DFT (r2SCAN) gives the lead selenide PbSe$_{2}$ in Pa$\bar{3}$ a theoretical min. direct gap of 0.878 eV. hybrid DFT (HSE06) gives a neutral Rh-on-Ru antisite (site 11 of 11) in Ru15Rh in Amm2 (48-atom cell, Ru-rich) (remark: doubtful: it includes the strain energy of another functional's geometry) an E$_{form}$ of -0.06 eV. DFT (r2SCAN) gives the lutetium iridium telluride Lu$_{6}$IrTe$_{2}$ in P$\bar{6}$2m a V/N of 24.9 Å^3/atom. r²SCAN+SOC predicts that the (11-20) surface of Ba2Au2SnAs in P-6m2 (9.2 Å film) has a density of states N(E) averaged over approximately E$_{F}$ ± 0.2 eV of 0.611 states/eV per atom. DFT (r2SCAN) predicts that a neutral Yb vacancy in YbCuSb in P63/mmc (24-atom cell) has a mean outward relaxation of the nearest neighbours around the defect of -0.023 angstrom and a displacement d$_{max}$ of the most displaced host atom of 0.188 angstrom. HSE06+D3 gives a nanosheet of hafnium zirconium sulfide Hf$_{4}$ZrS$_{10}$ in C2/m (2-layer slab) an electron affinity χ of 5.01 eV. PBEsol+D3 predicts that a (010)-oriented film of AsGa$_{2}$P (~14 Å thick ({11-20} of the parent hexagonal lattice), outermost As replaced by N) has an electron affinity χ of 4.10 eV. PET-MAD-S 1.6 (machine-learned potential) predicts that a neutral As-on-P antisite defect in AsP$_{2}$Y$_{4}$ in P2$_{1}$/m (28-atom supercell, elemental reference states) has an E$_{form}$ of 0.20 eV. MACE-MPA-0 (machine-learned potential) gives ZnCd3O8 in R-3 an incompressibility of 120 GPa. DFT (r2SCAN) gives F$_{2}$O$_{2}$Rb(0 1 0) surface in C2/m (4.4 Å slab) (remark: doubtful: it includes the strain energy of another functional's geometry) a surface energy γ of 0.15 J m-2. SevenNet-0 (machine-learned potential) predicts that the barium scandium titanium oxide Ba$_{3}$ScTi$_{2}$O$_{9}$ in P$\bar{3}$m1 has a ΔE$_{f}$ of -3.06 eV atom⁻¹. hybrid DFT (HSE06) predicts that Rb2LiTiCl6 in P-3m1 has a lattice constant a of 7.168 angstrom, a length of lattice vector c of 6.069 angstrom, a ρ of 2.696 g/cm^3 and a ⟨d$_{NN}$⟩ of 2.665 angstrom. PBEsol+DMFT gives Hf6NiTe2 in P31m a largest paramagnetic-state d-shell local moment at long times of 0.054 Bohr magnetons and a largest instantaneous d-shell moment m$_{inst}$ of 1.072 Bohr magnetons. DFT (r2SCAN) gives the (101) surface of Cu2O in P43212 (7.0 Å film) a ⟨d$_{NN}$⟩ of 1.859 angstrom, a separation of the film's two opposite outermost atomic planes of 5.872 angstrom and a minimum nearest-neighbour distance of 1.804 angstrom. DFT (PBEsol) predicts that a (0 1 0)-oriented surface of silver tin arsenide AgSn$_{2}$As$_{3}$ in Cc (12.8 Å slab) has a surface energy γ of 0.54 J m-2. DFT (r2SCAN) predicts that NiTeO2 in P1 has a maximum local spin moment of 1.400 Bohr magnetons. DFT (PBEsol) predicts that the (100) surface of Sc3AsTe in P21/m (19.2 Å film) has a WF of 2.73 eV. hybrid DFT (HSE06) gives intermetallic Li$_{4}$SrBi$_{2}$ in R$\bar{3}$m a theoretical largest energy gap near the Fermi level of 0.952 eV and a theoretical E$_{gap}$ (HOMO-LUMO) of 0.952 eV. rev-vdW-DF2 gives a neutral vacant Mo site (site 1 of 2) in niobium molybdenum selenide NbMo$_{3}$Se$_{8}$ in P$\bar{6}$m2 (cell size N$_{atoms}$ = 36) a density of states N(E) averaged over approximately E$_{F}$ ± 0.4 eV of 0.491 states/eV per atom. SG4 gives intermetallic ZrRhAg$_{2}$(1 0 0) surface in I4/mmm (7.6 Å slab) a WF of 4.14 eV. hybrid DFT (HSE06) gives a (11$\bar{2}$0)-oriented surface of magnesium yttrium rhodium antimonide MgYRh$_{4}$Sb$_{2}$ in R$\bar{3}$m (6.7 Å slab) (remark: doubtful: the cells may differ in a second way, such as a distortion that only some of them made, so their differences needn't come from the stated change) a density of states N(E) averaged over approximately E$_{F}$ ± 0.2 eV of 0.389 states/eV per atom. DFT (PBEsol) predicts that Rh substituting for Sn in Au5Sn in R32 (1 in 4) (remark: doubtful) has a substitution energy E$_{sub}$ of 1.03 eV. hybrid DFT (HSE06) gives intermetallic Rh$_{2}$Sn(0 0 1) surface in Pnma (12.0 Å slab) a theoretical band gap E$_{g}$ of 0.00 eV. hybrid DFT (HSE06) gives a (110)-oriented film of indium phosphide InP (thickness: approx. 10 Å) a theoretical min. direct gap of 1.902 eV.